Calculated properties

Formula & Space group & Theory & Width of the clear window above the lowest plasmon [eV] & Width of the hyperbolic range of photon energy [eV] & Chroma C* & Lightness L* & Redness a* & Yellowness b* \\
\hline
PtCaN & Amm2, #38 & r²SCAN+rVV10 & 0.00 & 2.43 & 0.00 & 76 & 0.00 & 0.00 \\
Sc$_4$RbSe$_5$ & P$\bar{6}$m2, #187 & r²SCAN+rVV10 & 0.00 & 0.18 & 15 & 44 & 12 & -8 \\